Simulation summary

Crystal; Space group; Method; Result
rubidium yttrium selenide RbYSe4; No. 125; r2SCAN+rVV10; effective hole mass parallel to the ab plane 0.31 m0
magnesium vanadium oxide Mg2V3O8; No. 12; r2SCAN+U; "m_h* (∥ b) 2.1 m0; hole effective mass m_h* normal to the (001) plane 7.5 m0; a-axis hole effective mass 10 m0"